TlGaS2, sheet, on the lattice of TlGaSe2
functional: PET-OMAD-S (machine-learned potential)
remark: without LO-TO splitting
highest Γ-point phonon frequency: 279 cm^-1

sodium antimony hexafluoride [Fm-3m], +1.6% [110] uniaxial strain, lateral dimensions fixed
functional: GGA-PBEsol
remark: without LO-TO splitting
highest Γ-point phonon frequency: 626 cm^-1

hafnium(IV) chloride [P2/c], +2% [100] uniaxial strain, lateral dimensions fixed
functional: PBE+D3(BJ)
remark: without LO-TO splitting
highest Γ-point phonon frequency: 383 cm^-1

HgCuSTe [P-4m2]
functional: GGA-PBE
remark: without LO-TO splitting
highest Γ-point phonon frequency: 265 cm^-1